According to r²SCAN, LaNiSi (I41md) has a plasma frequency ω_p of 2.72 eV, a square root of the mean-square Fermi velocity of 2.66 ×10⁵ m/s, a product of resistivity and mean free path of 20.6 ×10⁻¹⁶ Ω m², a smallest intraband plasma frequency of 2.24 eV, an ω_p,max of 2.94 eV and a figure of merit ρλ along the optimal transport axis of 17.3 ×10⁻¹⁶ Ω m². At the r²SCAN level, tetragonal Sn3CuRh4La2 (P-4m2) shows a plasma frequency ω_p of 3.40 eV, a square root of the mean-square Fermi velocity of 4.29 ×10⁵ m/s, a product of resistivity and mean free path of 19.1 ×10⁻¹⁶ Ω m², a smallest intraband plasma frequency of 2.45 eV, an ω_p,max of 3.78 eV and a figure of merit ρλ along the optimal transport axis of 15.4 ×10⁻¹⁶ Ω m². According to r²SCAN, orthorhombic SnY4AsS2 (Imma) has a plasma frequency ω_p of 3.56 eV, a square root of the mean-square Fermi velocity of 6.56 ×10⁵ m/s, a product of resistivity and mean free path of 25.8 ×10⁻¹⁶ Ω m², a smallest intraband plasma frequency of 3.53 eV, an ω_p,max of 3.60 eV and a figure of merit ρλ along the optimal transport axis of 25.3 ×10⁻¹⁶ Ω m². At the r²SCAN level, tetragonal CuIr3La2Sb4 (P-4m2) shows a plasma frequency ω_p of 3.83 eV, a square root of the mean-square Fermi velocity of 5.31 ×10⁵ m/s, a product of resistivity and mean free path of 18.8 ×10⁻¹⁶ Ω m², a smallest intraband plasma frequency of 2.31 eV, an ω_p,max of 4.40 eV and a figure of merit ρλ along the optimal transport axis of 14.5 ×10⁻¹⁶ Ω m². According to r²SCAN, C14 Laves phase Tc2Zr has a plasma frequency ω_p of 3.84 eV, a square root of the mean-square Fermi velocity of 3.31 ×10⁵ m/s, a product of resistivity and mean free path of 11.5 ×10⁻¹⁶ Ω m², a smallest intraband plasma frequency of 3.69 eV, an ω_p,max of 4.11 eV and a figure of merit ρλ along the optimal transport axis of 10.2 ×10⁻¹⁶ Ω m². At the r²SCAN level, DyNi2Si2 (I4/mmm) shows a plasma frequency ω_p of 5.06 eV, a square root of the mean-square Fermi velocity of 4.76 ×10⁵ m/s, a product of resistivity and mean free path of 10.2 ×10⁻¹⁶ Ω m², a smallest intraband plasma frequency of 4.58 eV, an ω_p,max of 5.91 eV and a figure of merit ρλ along the optimal transport axis of 8.17 ×10⁻¹⁶ Ω m². According to r²SCAN, LaCe2Cu2Al7 (R-3m) has a plasma frequency ω_p of 2.14 eV, a square root of the mean-square Fermi velocity of 2.22 ×10⁵ m/s, a product of resistivity and mean free path of 28.4 ×10⁻¹⁶ Ω m², a smallest intraband plasma frequency of 2.00 eV, an ω_p,max of 2.21 eV and a figure of merit ρλ along the optimal transport axis of 26.8 ×10⁻¹⁶ Ω m². At the r²SCAN level, tetragonal Ga3Ru4Cr (I4/mmm) shows a plasma frequency ω_p of 4.76 eV, a square root of the mean-square Fermi velocity of 3.99 ×10⁵ m/s, a product of resistivity and mean free path of 10.2 ×10⁻¹⁶ Ω m², a smallest intraband plasma frequency of 4.07 eV, an ω_p,max of 5.07 eV and a figure of merit ρλ along the optimal transport axis of 9.20 ×10⁻¹⁶ Ω m². According to r²SCAN, cubic ZnPtMgSc (F-43m) has a plasma frequency ω_p of 5.96 eV, a square root of the mean-square Fermi velocity of 6.97 ×10⁵ m/s and a product of resistivity and mean free path of 9.87 ×10⁻¹⁶ Ω m². According to r²SCAN, hexagonal InZnSc (P63mc) has a plasma frequency ω_p of 2.38 eV, a square root of the mean-square Fermi velocity of 5.06 ×10⁵ m/s, a product of resistivity and mean free path of 44.9 ×10⁻¹⁶ Ω m², a smallest intraband plasma frequency of 1.65 eV, an ω_p,max of 2.67 eV and a figure of merit ρλ along the optimal transport axis of 36.1 ×10⁻¹⁶ Ω m². At the r²SCAN level, cubic Laves phase Al2U shows a plasma frequency ω_p of 3.79 eV, a square root of the mean-square Fermi velocity of 3.68 ×10⁵ m/s and a product of resistivity and mean free path of 13.3 ×10⁻¹⁶ Ω m². According to r²SCAN, tetragonal NbInBiO6 (P42nm) has a plasma frequency ω_p of 2.27 eV, a square root of the mean-square Fermi velocity of 3.85 ×10⁵ m/s, a product of resistivity and mean free path of 37.2 ×10⁻¹⁶ Ω m², a smallest intraband plasma frequency of 0.89 eV, an ω_p,max of 2.70 eV and a figure of merit ρλ along the optimal transport axis of 26.2 ×10⁻¹⁶ Ω m². At the r²SCAN level, Y4NiPt3 (Pmm2) shows a plasma frequency ω_p of 4.40 eV, a square root of the mean-square Fermi velocity of 4.83 ×10⁵ m/s, a product of resistivity and mean free path of 13.2 ×10⁻¹⁶ Ω m², a smallest intraband plasma frequency of 3.07 eV, an ω_p,max of 5.26 eV and a figure of merit ρλ along the optimal transport axis of 9.53 ×10⁻¹⁶ Ω m². According to r²SCAN, Ba2Pd6GaSn (C2/m) has a plasma frequency ω_p of 3.03 eV, a square root of the mean-square Fermi velocity of 4.67 ×10⁵ m/s, a product of resistivity and mean free path of 27.6 ×10⁻¹⁶ Ω m², a smallest intraband plasma frequency of 2.65 eV, an ω_p,max of 3.31 eV and a figure of merit ρλ along the optimal transport axis of 23.8 ×10⁻¹⁶ Ω m². At the r²SCAN level, orthorhombic Ga2Hf3Sb (Pbcm) shows a plasma frequency ω_p of 2.52 eV, a square root of the mean-square Fermi velocity of 3.16 ×10⁵ m/s, a product of resistivity and mean free path of 26.7 ×10⁻¹⁶ Ω m², a smallest intraband plasma frequency of 1.77 eV, an ω_p,max of 3.40 eV and a figure of merit ρλ along the optimal transport axis of 16.0 ×10⁻¹⁶ Ω m². According to r²SCAN, orthorhombic GaIn5La2 (Amm2) has a plasma frequency ω_p of 3.60 eV, a square root of the mean-square Fermi velocity of 6.25 ×10⁵ m/s, a product of resistivity and mean free path of 25.6 ×10⁻¹⁶ Ω m², a smallest intraband plasma frequency of 2.77 eV, an ω_p,max of 4.81 eV and a figure of merit ρλ along the optimal transport axis of 15.1 ×10⁻¹⁶ Ω m².